DFT results

At the r²SCAN+U level, Ni2Pd3O8 (C2/m) shows a mean Bader charge (Ni) of 1.37 e, a mean Bader charge (Pd) of 1.49 e and a mean Bader charge (O) of -0.90 e. At the r²SCAN+U level, cesium gallium uranium iodide (CsGaUI₆) (P3̄1c) shows a mean Bader charge (Cs) of 0.86 e, a mean Bader charge (Ga) of 0.60 e, a mean Bader charge (U) of 2.04 e and a mean Bader charge (I) of -0.58 e. According to r²SCAN+rVV10, ZrWMoO₈ (zirconium tungstomolybdate) (P3m1) has a mean Bader charge (Zr) of 2.80 e, a mean Bader charge (W) of 2.99 e, a mean Bader charge (Mo) of 2.77 e and a mean Bader charge (O) of -1.07 e. According to r²SCAN, the Fe-Ru-Rh-Ga compound FeRuRhGa (F4̄3m) has a mean Bader charge (Fe) of 0.69 e, a mean Bader charge (Ru) of -0.52 e, a mean Bader charge (Rh) of -0.68 e and a mean Bader charge (Ga) of 0.51 e. At the r²SCAN+rVV10 level, rubidium thorium selenide (Rb₂Th₂Se₅) (Cmce) shows a mean Bader charge (Rb) of 0.80 e, a mean Bader charge (Th) of 2.22 e and a mean Bader charge (Se) of -1.21 e. At the r²SCAN level, the Sr-Ni-Sn compound Sr₃NiSn₃ (C2/m) shows a mean Bader charge (Sr) of 1.33 e, a mean Bader charge (Ni) of -0.68 e and a mean Bader charge (Sn) of -1.10 e. At the r²SCAN level, Sr2BeGe2O7 (P-421m) shows a mean Bader charge (Sr) of 1.66 e, a mean Bader charge (Be) of 1.77 e, a mean Bader charge (Ge) of 2.41 e and a mean Bader charge (O) of -1.41 e. According to r²SCAN, Nb10Ga6N (P-31m) has a mean Bader charge (Nb) of 0.81 e, a mean Bader charge (Ga) of -1.06 e and a mean Bader charge (N) of -1.75 e. According to r²SCAN, the Y-Sc-Mg compound YSc₄Mg₁₅ (P4/mmm) has a mean Bader charge (Y) of 0.95 e, a mean Bader charge (Sc) of 0.88 e and a mean Bader charge (Mg) of -0.30 e. According to r²SCAN, the Sr-Mg-Ag compound Sr₅Mg₄Ag (P4/mmm) has a mean Bader charge (Sr) of 1.16 e, a mean Bader charge (Mg) of -1.08 e and a mean Bader charge (Ag) of -1.47 e. According to r²SCAN+U+rVV10, rubidium manganese bromide (Rb₄MnBr₇) (C2/m) has a mean Bader charge (Rb) of 0.85 e, a mean Bader charge (Mn) of 1.42 e and a mean Bader charge (Br) of -0.69 e. At the r²SCAN level, LaPdCuGa2 (I-4m2) shows a mean Bader charge (La) of 1.58 e, a mean Bader charge (Pd) of -0.89 e, a mean Bader charge (Cu) of -0.38 e and a mean Bader charge (Ga) of -0.15 e. At the r²SCAN level, calcium cobalt nickel arsenide (CaCoNiAs₂) (I4̄m2) shows a mean Bader charge (Ca) of 1.41 e, a mean Bader charge (Co) of 0.11 e, a mean Bader charge (Ni) of -0.05 e and a mean Bader charge (As) of -0.73 e. According to r²SCAN, the Ti-Ta-Mn-Fe compound TiTaMnFe (F4̄3m) has a mean Bader charge (Ti) of 1.35 e, a mean Bader charge (Ta) of 0.67 e, a mean Bader charge (Mn) of -0.83 e and a mean Bader charge (Fe) of -1.18 e. According to r²SCAN, the Rh-Ir-Pt compound Rh₅Ir₄Pt (P4/mmm) has a mean Bader charge (Rh) of 0.13 e, a mean Bader charge (Ir) of -0.10 e and a mean Bader charge (Pt) of -0.24 e. At the r²SCAN level, Na4O(CO3) (P1) shows a mean Bader charge (Na) of 0.86 e, a mean Bader charge (C) of 2.31 e and a mean Bader charge (O) of -1.44 e.